DFT results

When an In atom (bonded to 6 O; 3.98 Å from the defect) at an O vacancy holding two H (charge 0; as two H on metals; the missing O was bonded to 1 In, 1 Ga and 1 Zn; nearest metals Ga at 1.7 Å, Zn at 1.8 Å, In at 2.7 Å, Zn at 2.8 Å and In at 3.5 Å) in low-density a-InGaZnO₄ model with ρ = 5.24 g·cm⁻³ is calculated with LAK on r2SCAN geometries (remark: such values missed their lab check, which had only other elements; a learned potential made the glass), the ¹¹⁵In quadrupole coupling C_Q (eQV_zz/h) is -149 MHz.